First-principles data

We ran r2SCAN+rVV10 on PdTl₂As₄Se₈ (C2/c, #15) and found that its net magnetic moment μ is 0.00 μB/atom.

When HfNb5InSb (Pmm2) is calculated with DFT (r2SCAN), the cell volume per atom is 19.0 Å³ per atom.